- Si3C2Ge (P3m1): LDA DOS within ~0.2 eV of EF 0.203 states/eV per atom
- Ge2SbGaTe5 (P3m1), +1.5% biaxial strain in the (0001) plane: rev-vdW-DF2 (remark: doubtful) DOS within ~0.2 eV of EF 0.266 states/eV per atom
- HfZr2CN2 (I4mm): LDA (VWN) DOS within ~0.2 eV of EF 0.267 states/eV per atom
- TaNbN2 (Pmm2, No. 25): LDA DOS within ~0.2 eV of EF 0.073 states/eV per atom